crystal	case	method	calculated Eg^dir [eV]
InGaS2	ultrathin sheet	DFT (PBE)	2.092